[DFT (PBEsol)] Hf2ZrN2 (R3m): formation energy from the elements = -1.5 eV atom⁻¹
[PET-OMat-S (machine-learned potential)] Hg4MgSTe4 (Imm2): formation energy from the elements = -0.3 eV atom⁻¹
[revTPSS] H6RbRuY (F-43m): formation energy from the elements = -0.3 eV atom⁻¹
[r2SCAN meta-GGA] O8P2SrTi (C2/m): formation energy from the elements = -3.0 eV atom⁻¹
[DFT-LDA] AuSbSn (Pmn21) (remark: doubtful: it includes the strain energy of another functional's geometry): formation energy from the elements = -0.2 eV atom⁻¹
[HSE06 hybrid DFT] SrLaGe4 (I-4m2) (remark: doubtful: it includes the strain energy of another functional's geometry): formation energy from the elements = -0.6 eV atom⁻¹
[SevenNet-l3i5 (machine-learned potential)] GaInSe2 (Cc): formation energy from the elements = -0.5 eV atom⁻¹
[r2SCAN+SOC] BaCdSn (P63/mmc): formation energy from the elements = -0.7 eV atom⁻¹